Calculated properties

bixbyite indium sesquioxide, N_O-Mo_In, charge +1, spin 1/2, on the In site with 6 O at a mean 2.19 Å, about C1 symmetry, nucleus: Mo with 1 N at 1.76 Å and 5 O at 1.99 to 2.21 Å, part of the defect and with the most spin; DFT-HSE06 (remark: transition-metal guests' couplings missed their lab check; the orbital term is left out, and may be large); ⁹⁵Mo principal hyperfine coupling constant of smallest magnitude: 61.0 MHz; ⁹⁵Mo hyperfine A-tensor eigenvalue with the middle absolute value: 79.6 MHz; largest-magnitude principal component of the molybdenum-95 hyperfine interaction: 167 MHz; core spin-polarisation contribution to A_iso(⁹⁵Mo): 19.5 MHz